DFT results

1. substitutional F at the O site in low-density amorphous InGaZnO4 (ρ = 5.53 g/cm³), oxygen position formerly bound to four indium atoms at 2.13, 2.16, 2.22 and 2.34 Å, Fermi level at the bottom of the conduction band, relative to half a molecule each of F2 and O2: DD-PBE0 (remark: a learned potential made the glass; not checked against measurements; one site in one model) energy of formation for charge state +1 -0.22 eV
2. alpha-quartz silicon(IV) oxide, Sn incorporated on the Si sublattice next to F incorporated on the O sublattice (Sn_Si–F_O), charge 0, spin 1/2, about C1 symmetry, nucleus: O with 1 Si at 1.59 Å and 1 Sn at 1.97 Å, 1.97 Å from the atom with the most spin: r²SCAN on HSE06 geometries (remark: in a test radical the isotropic part was over 25% off the all-electron value) ¹⁷O hyperfine coupling (A_xx + A_yy + A_zz)/3 -50.9 MHz, A_dip(¹⁷O) (A∥ = A_iso + 2A_dip) -17.0 MHz
3. hydroxylated monoclinic HfO2(-111), with 2.3 terminal OH and 2.3 bridging OH per nm², I atom (in HfI3; bonded to Hf) of the adsorbed product of the step O-H* + HfI4 → O-HfI3* + HI, coverage 0.76 per nm²: r²SCAN on r²SCAN+rVV10 geometries (remark: the product may have lower forms) Bader charge on I in the ground state -0.57 e, I Bader charge (core-hole state, incl. hole charge) 0.14 e, core-hole-induced increase in the adsorbate's Bader electron count (overestimates CT) 0.23
4. gaseous SiH2I⁻, singlet, anion of: iodosilyl radical: ωB97X-D3(BJ) zero-point vibrational energy 0.406 eV